Calculated properties

Within HSE06, the (0001) surface of BaGa4O7 [P63/m] (ending in BaO over Ga, from the bulk band edges) is found to have an ionisation energy of 5.33 eV. Li(Be) in beryllium monoxide (BeO) [P4₂/mnm] was studied in r2SCAN with HSE06 band edges (remark: further charges may be stable), where its FWHM at 300 K of the luminescence from electron capture by a centre of charge 0 equals 0.95 eV. a (100)-oriented Ca₄PtZn₃ surface [Pmm2] (terminated by Ca₂PtZn over Ca₂Zn₂) was studied in r²SCAN, where its vacuum work function equals 2.98 eV. CuO₇Se₂V [P2₁/c] was studied in r2SCAN+rVV10, where its out-of-plane distance between a layer's outermost nuclei equals 5.79 Å, its d_interlayer (bulk) equals 7.72 Å and its shortest distance between atoms in adjacent layers equals 2.86 Å. K(Ba) in BBaFO₃Zn [P-6] was studied in r2SCAN with HSE06 band edges (remark: further charges may be stable), where its FWHM at 300 K of the luminescence from electron capture by a centre of charge 0 equals 0.73 eV. a (10-10)-oriented δ-Al₃Pd₂ surface (terminated by Al over PdAl and, on the other side, terminated by PdAl over PdAl) was studied in r²SCAN, where its γ_avg equals 1.57 J m⁻² and its mean direction-averaged surface stress (tensile positive) equals 0.4 N/m. Within HSE06, the Hᵢ-Ga(Hf) complex in hafnium zirconate (HfZrO₄) [Pc] (an ordered alloy) (remark: shallow levels aren't counted) is found to have a most positive stable charge state of 1 e and a lowest stable net charge of -2 e. a (10-1)-oriented BiIrO₄ surface [P2₁/c] (terminated by Bi over IrO) was studied in r²SCAN, where its direction-averaged surface stress (tensile positive) equals -0.4 N/m. Within r²SCAN, a (100)-oriented MoSiZr surface [Pnma] (terminated by Si over Mo) is found to have an outward shift δz of outer Si atoms with respect to mid-slab of -0.07 Å. Within r2SCAN with HSE06 band edges, Si on P's site in Ca3Ge2P4 [P21/c] (site 4e at 0.49 0.2 0.77, in the growth that favours it most) is found to have a formation energy at the VBM for charge state +1 of 2.25 eV, a formation energy at the VBM for charge state 0 of 1.88 eV and a formation energy at the VBM for charge state -1 of 2.35 eV. The (10-11) surface of Bi8Se3 [R-3m] (ending in Bi over Bi and Se) was studied in r2SCAN+rVV10, where its outward shift δz of outer Bi atoms with respect to mid-slab equals 0.07 Å. Within r2SCAN with HSE06 band edges, O vacancy in HfAs8O18 [C2/c] (site 8f at 0.05 0.46 0.15) (remark: further charges may be stable; From another starting structure this defect rearranged the whole cell, so a lower form exists, its energies are upper limits, and its levels may be wrong) is found to have a (0/+2) transition level above the valence band of 1.21 eV and a (0/+2) transition level below the conduction band of 3.94 eV.